Computed values

- CoAgAl2 (space group Fm-3m): DFT-LDA density of states within about 0.2 eV of the Fermi level 0.576 states/eV per atom, mean Fermi velocity 5.238 10⁵ m/s
- monoclinic TaNb₂TiC₄ (space group P2/m, monoclinic), sheared by +1.2% between the [100] and [010] axes: r2SCAN meta-GGA density of states within about 0.2 eV of the Fermi level 0.323 states/eV per atom, energy relative to the unstrained cell 1.020 meV/atom, shear stress 2.543 GPa
- cubic RuH₃ (space group Pm3̄m, cubic), constrained to the FeH₃ lattice: PBEsol+SOC density of states within about 0.2 eV of the Fermi level 0.237 states/eV per atom
- rhombohedral Pb₂SiGe₂ (space group R3m, rhombohedral): DFT (PBEsol) density of states within about 0.2 eV of the Fermi level 0.286 states/eV per atom
- A15 V3Pt (space group Pm-3n), +2% biaxial strain in the (001) plane, other dimensions held: DFT-LDA density of states within about 0.2 eV of the Fermi level 1.539 states/eV per atom
- Y2C electride (space group R-3m), +0.75% biaxial strain in the (10-10) plane: BEEF-vdW density of states within about 0.2 eV of the Fermi level 0.899 states/eV per atom, mean Fermi velocity 2.119 10⁵ m/s, energy relative to the unstrained cell 1.020 meV/atom, mean in-plane stress, positive in tension 0.945 GPa
- orthorhombic CrAlZr₆O₂ (space group Amm2, orthorhombic), under 2 GPa pressure: HSE06 hybrid DFT density of states within about 0.2 eV of the Fermi level 0.507 states/eV per atom
- CsCl-type InRh (space group Pm3̄m, cubic): PBEsol+SOC density of states within about 0.2 eV of the Fermi level 0.625 states/eV per atom, mean Fermi velocity 3.749 10⁵ m/s
- YHf2Al4 (space group I4/mmm): DFT-LDA density of states within about 0.2 eV of the Fermi level 0.826 states/eV per atom
- tetragonal InAg₂BaSe₄ (space group I4̄2m, tetragonal): r2SCAN meta-GGA density of states within about 0.2 eV of the Fermi level 0.333 states/eV per atom
- MnP-type MoAs: WC density of states within about 0.2 eV of the Fermi level 0.608 states/eV per atom
- CuGeF6 (space group R-3): r2SCAN meta-GGA density of states within about 0.2 eV of the Fermi level 0.576 states/eV per atom, spin polarisation near the Fermi level -100 %, largest spin moment on one atom 0.814 μB
- monoclinic BiNb₂S₆ (space group C2/m, monoclinic), -1% isotropic strain within the (001) plane: DFT (PBEsol) density of states within about 0.2 eV of the Fermi level 0.258 states/eV per atom, energy relative to the unstrained cell 2.125 meV/atom, mean in-plane stress, positive in tension -1.252 GPa
- ZrMnPd6 (space group P4/mmm), on the lattice of TaMnPd6: HSE06 hybrid DFT density of states within about 0.2 eV of the Fermi level 0.301 states/eV per atom, spin polarisation near the Fermi level -11.81 %, largest spin moment on one atom 4.499 μB
- orthorhombic Ni₂CoFe (space group Pmm2, orthorhombic), sheared by +2.25% between the [001] and [100] axes: DFT (PBEsol) density of states within about 0.2 eV of the Fermi level 0.734 states/eV per atom, spin polarisation near the Fermi level -56.32 %, largest spin moment on one atom 2.731 μB, energy relative to the unstrained cell 2.809 meV/atom, shear stress 3.758 GPa
- Au2CdGeSe2Te2 (space group Fmm2): SG4 density of states within about 0.2 eV of the Fermi level 0.120 states/eV per atom
- SrIr2B2 (space group Fddd), +1.5% biaxial strain in the (001) plane: r2SCAN meta-GGA density of states within about 0.2 eV of the Fermi level 0.172 states/eV per atom, energy relative to the unstrained cell 5.462 meV/atom, mean in-plane stress, positive in tension 3.738 GPa
- cubic VNdO₃ (space group Pm3̄m, cubic): v2-sregTM density of states within about 0.2 eV of the Fermi level 1.452 states/eV per atom, spin polarisation near the Fermi level 91.20 %
- hexagonal AlB₂ (space group P6/mmm, hexagonal): HSE12s density of states within about 0.2 eV of the Fermi level 0.107 states/eV per atom
- hexagonal Nb₃V₃Ge₂Si (space group P6̄2m, hexagonal): r2SCAN meta-GGA density of states within about 0.2 eV of the Fermi level 0.265 states/eV per atom, spin polarisation near the Fermi level -14.00 %, largest spin moment on one atom 1.379 μB
- orthorhombic FeRhCaAsP (space group Imm2, orthorhombic), sheared by +2.25% between the [010] and [001] axes: WC density of states within about 0.2 eV of the Fermi level 0.459 states/eV per atom
- orthorhombic Pt₅Cr (space group Cmmm, orthorhombic): DFT-LDA density of states within about 0.2 eV of the Fermi level 1.323 states/eV per atom, spin polarisation near the Fermi level 38.61 %, largest spin moment on one atom 2.075 μB
- tetragonal Ag₂Au₅Mg (space group I4/mmm, tetragonal): vdW-DF3-opt2 density of states within about 0.2 eV of the Fermi level 0.287 states/eV per atom
- monoclinic V₂ZrSeS₅ (space group Cm, monoclinic): OFR2 density of states within about 0.2 eV of the Fermi level 0.452 states/eV per atom, spin polarisation near the Fermi level 87.31 %, largest spin moment on one atom 1.137 μB
- Bi3Se4 (space group R-3m): TM density of states within about 0.2 eV of the Fermi level 0.378 states/eV per atom
- orthorhombic CuMg₃O₄ (space group Cmmm, orthorhombic): DFT (PBEsol) density of states within about 0.2 eV of the Fermi level 0.257 states/eV per atom, spin polarisation near the Fermi level -98.86 %, largest spin moment on one atom 0.607 μB
- orthorhombic ZrSe₃ (space group Cmcm, orthorhombic), under 4 GPa pressure: DFT-LDA density of states within about 0.2 eV of the Fermi level 0.156 states/eV per atom
- orthorhombic PbRh₂As (space group Pmc2₁, orthorhombic): r²SCAN+SOC density of states within about 0.2 eV of the Fermi level 0.303 states/eV per atom
- Cr3Si (space group Pm-3n), +3% biaxial strain in the (001) plane: DFT (PBEsol) density of states within about 0.2 eV of the Fermi level 0.729 states/eV per atom, energy relative to the unstrained cell 31.97 meV/atom, mean in-plane stress, positive in tension 15.09 GPa
- tetragonal Ag₈Ni (space group I4/mmm, tetragonal): PBEsol+SOC density of states within about 0.2 eV of the Fermi level 0.349 states/eV per atom
- orthorhombic Bi₃IrMn (space group Cmmm, orthorhombic): optB86b-vdW density of states within about 0.2 eV of the Fermi level 0.474 states/eV per atom, spin polarisation near the Fermi level 7.49 %, largest spin moment on one atom 3.883 μB
- tetragonal AlAuTeSe (space group P4mm, tetragonal): DFT (PBEsol) density of states within about 0.2 eV of the Fermi level 0.240 states/eV per atom